We ran BEEF-vdW on the Ga_{B}× defect in trigonal GaNi₃LaB (space group P3̄1m) (36-atom supercell, elemental reference states) (remark: doubtful: it includes the strain energy of another functional's geometry) and found that its formation energy is 1.55 eV.
When rhombohedral ZnRh₄Sc₃ (space group R3̄m) is calculated with DFT-PBEsol, the min. optical phonon freq. at Γ (imag. as negative) is 109.0 cm-1.
We ran DFT-r2SCAN on LiIrF6 (space group R-3) and found that its magnetization M is 0.25 μB/atom.
When the Mg_{Ni} defect in rhombohedral NiMnLa₂O₆ (space group R3̄) (sublattice concentration 1/4) is calculated with DFT-r2SCAN, the a-axis lattice constant is 5.506 Å, the c-axis length is 13.22 Å, the ⟨d⟩ from the doped site to its 6 NNs is 2.031 Å and the volume change per atom is 0.194 %.
We ran DFT-PBEsol on hexagonal PbSiGe₃O₉ (space group P6̄c2) (remark: doubtful) and found that its harmonic average of the effective mass of holes over crystal directions is 3.290 m₀.
When the orthorhombic Ni₃CoFe₂(100) surface (space group Cmmm) (6.9-Å-thick slab) is calculated with DFT-r2SCAN, the specific surface energy is 2.60 J/m2.
When cubic lithium orthotantalate (space group I4̄3m) is calculated with DFT-PBEsol, the harmonic average of the effective mass of holes over crystal directions is 2.081 m₀.
We ran MS0 on monoclinic AgSbTe (space group C2/m) (remark: doubtful: this method may have relaxed the cell to another structure than the given one) and found that its density of states N(E) averaged over approximately EF ± 0.4 eV is 0.295 states/eV per atom.
When the Liᵢ× defect in monoclinic Bi₄Ba₃Li₄ (space group C2/m) (33-atom supercell, elemental reference states) is calculated with DFT-HSE06 (remark: doubtful: it includes the strain energy of another functional's geometry), the formation energy is 0.02 eV.
We ran HSE06+D3(BJ) on the Te_{S}× defect (site 1 of 4) in trigonal SnHfS₂Te₂ (space group P3m1) (36-atom supercell, elemental reference states) (remark: doubtful: it includes the strain energy of another functional's geometry) and found that its formation energy is 0.94 eV.
We ran DFT-PBEsol on the (110) surface of MgCoAs (space group Pnma) (8.4 Å film) and found that its magnetization M is 0.09 μB/atom.
We ran DFT-r2SCAN on the As_{S} defect (site 2 of 4) in trigonal Zn₃MgS₂Se₂ (space group P3m1) (sublattice concentration 1/12) and found that its a-axis lattice constant is 3.961 Å, its c-axis length is 25.94 Å, its ⟨d⟩ from the doped site to its 4 NNs is 2.412 Å and its volume change per atom is 0.553 %.
We ran DFT-PBEsol on the Ga_{N}× defect (1-fold site) in monoclinic Ga₅N₂P₂Sb (space group Cm) (30-atom supercell, elemental reference states) (remark: doubtful: a label or description may not fit the structure that was computed) and found that its formation energy is 0.11 eV.
We ran DD-r2SCANH on the Al_{In}× defect in trigonal AlInN₂ (space group P3m1) (calculated in a cell of 36 atoms) and found that its calculated maximum gap around the Fermi energy is 2.590 eV and its calculated ε(lowest unoccupied) − ε(highest occupied) is 2.590 eV. In the lab, Al0.5In0.5N (alloy, wurtzite, P63mc) shows an optical gap of 2.56 eV (film, sputtered on sapphire, degenerate n-type 10^20-10^21 cm-3, Burstein-Moss shifted).
When the (100) surface of CoCu3Al5 (space group I-4m2) (8.0 Å film) is calculated with DFT-HSE06, the magnetization M is 0.13 μB/atom.
We ran DFT-r2SCAN on the Ir_{Pt} defect (site 5 of 6) in monoclinic Pd₄Pt₆Si₅ (space group C2) (sublattice concentration 1/12) and found that its density of states N(E) averaged over approximately EF ± 0.4 eV is 0.359 states/eV per atom.